Simulation summary

Y2Zr2N3 (C2/m), (001) surface by DFT (r2SCAN) → surface energy σ 1.80 J/m2
Pb$_{18}$TiGeO$_{22}$ (101) (I4) by r²SCAN+rVV10 → surface energy σ 0.57 J/m2
lanthanum tin silicide (La$_{16}$SnSi$_{11}$) (P$\bar{4}$), (301) surface by DFT (r2SCAN) → surface energy σ 1.01 J/m2
epsilon-silver vanadium oxide (40$\bar{1}$) by DFT (r2SCAN) → surface energy σ 0.40 J/m2
B20 PtAl (P213), (100) surface by DFT (LDA) → surface energy σ 1.74 J/m2
zirconium rhodium boride (ZrRh$_{3}$B) (Pm$\bar{3}$m), (111) surface by DFT (r2SCAN) → surface energy σ 2.19 J/m2
Cu$_{2}$CdSiSe$_{3}$S (110) (Pmn2$_{1}$) by DFT (r2SCAN) → surface energy σ 0.26 J/m2
magnesium indium germanide (Mg$_{3}$In$_{2}$Ge$_{3}$) (Pnma), (100) surface, different surface termination by DFT (r2SCAN) → surface energy σ 0.57 J/m2
barium zirconium titanium oxide (Ba$_{8}$ZrTi$_{7}$O$_{24}$) (I4mm), (101) surface by DFT (r2SCAN) → surface energy σ 1.29 J/m2
manganese cobalt silicide (Mn$_{2}$Co$_{3}$Si) (Cmmm), (001) surface by DFT (r2SCAN) → surface energy σ 2.41 J/m2
orthorhombic Cu3 Pd2 Pr1(013) (Imm2) by DFT (r2SCAN) → surface energy σ 1.45 J/m2
nickel palladium silicide (NiPd$_{3}$Si$_{4}$) (P2$_{1}$/m), (011) surface, NSP calculation by DFT (r2SCAN) → surface energy σ 1.44 J/m2